Simulation summary

[r2SCAN+rVV10 with HSE06 band edges] tetragonal ZnCdTe₂ (I4̄2d, No. 122), samarium atom occupying a cadmium lattice site (remark: 4f levels left out): (0/+) level relative to the valence band maximum = 1.86 eV, (0/+) level's depth below the conduction band minimum = 0.01 eV
[r2SCAN+rVV10 with HSE06 band edges] tetragonal In₂Ba₄Te₂Se₅ (P4/mbm, No. 127), nitrogen atom occupying a tellurium lattice site, growth conditions most conducive to defect formation: defect formation energy ΔHD,q (q = +1, EF = EV) = 3.37 eV, defect formation energy ΔHD,q (q = 0, EF = EV) = 3.61 eV, defect formation energy ΔHD,q (q = -1, EF = EV) = 4.78 eV
[HSE] Ag2TeSeS2 (Cc), (010) surface, ending in S over Ag, from the bulk band edges: E_vac − E_VBM = 6.26 eV
[r²SCAN] rhombohedral Al₂V₅C₃ (101̄1) (R3̄m, No. 166), V termination above C, Al, V and V and, on the other side, Al termination above V, V, C, C and V: avg. surface energy γs = 2.49 J/m2, average of the principal surface stresses (mean of both faces, tension positive) = 2.0 N/m
[r²SCAN] ferroelectric orthorhombic HfO₂, zirconium atom occupying a hafnium lattice site: (-/0) level relative to the valence band maximum = 4.81 eV
[r2SCAN+rVV10] rhombohedral GdCsS₂ (0001) (R3̄m, No. 166), a half layer of Cs termination above S: surface energy per unit area = 0.53 J/m2
[r2SCAN with HSE06 band edges] gamma-Ge₃N₄, neodymium atom occupying a germanium lattice site, 8a site (0.12, 0.12, 0.12), in equilibrium with the host's decomposition products: ΔHf (EF = E_VBM + Eg/2) = 4.58 eV
[HSE] tetragonal ZnCd₂MgTe₄ (001) (I4̄, No. 82), Mg (out of MgCd) termination above 2 Te, from the bulk band edges: E_vac − E_VBM = 6.79 eV
[r2SCAN+rVV10] monoclinic UOBr₂ (Cm, No. 8): E_f = -2.40 eV/atom; vs measured: UOBr2 (phase not stated): formation enthalpy = -973.6 kJ/mol (298 K)
[r²SCAN] Cr3Co (Pm-3n), (111) surface, ending in 3 Cr over Co and, on the other side, ending in Co over 3 Cr: avg. surface energy γs = 2.55 J/m2, average of the principal surface stresses (mean of both faces, tension positive) = -0.6 N/m
[r2SCAN with HSE06 band edges] monoclinic Hf₂BaO₅ (C2/m, No. 12), aluminum atom occupying a hafnium lattice site, 4i site at (0.29, 0, 0.13): emission FWHM at 300 K for electron capture in charge state 0 = 0.81 eV
[r2SCAN+rVV10] orthorhombic AlAuTe₂ (Pccm, No. 49): mean atomic volume = 31.0 Å^3/atom
[HSE] orthorhombic ZrP₂O₇ (Pnnm, No. 58), manganese atom occupying a zirconium lattice site (remark: further charges may be stable; The perfect crystal gains by a distortion that a defect or a carrier set off in another calculation, so it is probably unstable at 0 K, and these numbers are for the undistorted form): (-/0) level relative to the valence band maximum = 1.49 eV, (-/0) level's depth below the conduction band minimum = 4.58 eV, (2-/-) level relative to the valence band maximum = 3.14 eV, (2-/-) level's depth below the conduction band minimum = 2.93 eV
[r2SCAN+U] FePO4 (Cmcm), (112) surface, ending in O over O, O and PO, from the bulk band edges: EA = 5.85 eV
[r²SCAN] γ′-AlNi₃ (100) (Pm3̄m, No. 221), 2 Ni termination above NiAl and, on the other side, NiAl termination above 2 Ni: avg. surface energy γs = 2.46 J/m2, average of the principal surface stresses (mean of both faces, tension positive) = 1.8 N/m
[r²SCAN] monoclinic Ta₂Se₃ (P2₁/m, No. 11), neutral tantalum vacancy, 2e site (0.32, 0.25, 0.5), under Ta-rich conditions (remark: Another defect let the crystal relax to a form that is 5 meV per atom lower, so the crystal may be unstable, though in a metal so small a gain may come from the sampling of k-points): E_f = 0.91 eV